First-principles data

IrNi₁₂Ga₃ (P4/mmm, No. 123); MACE-MPA-0 (machine-learned potential); atomic volume: 11.6 Å³ per atom
Mg₃Ga₂P₄ (C2/c, No. 15), under 6 GPa pressure; HSE06; atomic volume: 18.3 Å³ per atom
C12H16Cl2AuN4O2 (P-1), at 8 GPa; r2SCAN+D4; atomic volume: 7.8 Å³ per atom
Sr₆IrO (P3̄1m, No. 162); HSE06; atomic volume: 40.4 Å³ per atom
CsAgS3 (C2/c); PBEsol; atomic volume: 26.8 Å³ per atom
Ba₂SnTiO₆ (P4/mmm, No. 123), initialized in orthorhombic Pmm2; r2SCAN; atomic volume: 13.5 Å³ per atom
Ba₂SrCaS₄ (Imma, No. 74); r2SCAN; atomic volume: 29.1 Å³ per atom
Hf₄Al₃ (P6/mmm, No. 191), +4.5% biaxial strain parallel to (0001); PET-OMat-S (machine-learned potential); atomic volume: 20.3 Å³ per atom
Au₅Co (Cmmm, No. 65), spin polarization neglected; PBEsol; atomic volume: 15.9 Å³ per atom
TiCr₂AlC₂ (chromium titanium aluminum carbide) (P6₃/mmc, No. 194), under 20 GPa pressure; r2SCAN (remark: doubtful); atomic volume: 10.1 Å³ per atom
CrNi₅C₂N₂ (Cm, No. 8), under 3 GPa pressure; PBEsol; atomic volume: 8.4 Å³ per atom
Zr₄Pt₇Ge₆ (Im3̄m, No. 229), under 2.5 GPa pressure; r2SCAN; atomic volume: 16.7 Å³ per atom
ZnCd₃STe₃ (P3m1, No. 156); N12; atomic volume: 30.7 Å³ per atom
2H-niobium disulfide, [11̄00] axis strained uniaxially by -0.75%; rev-vdW-DF2; atomic volume: 18.7 Å³ per atom
Sr₂HfTiO₆ (P4/mmm, No. 123), under 7.5 GPa pressure; r2SCAN; atomic volume: 12.5 Å³ per atom
Fe₂Pt₂PdNi₂ (C2/m, No. 12), [001] axis strained uniaxially by +1%; PET-OMat-S (machine-learned potential); atomic volume: 12.8 Å³ per atom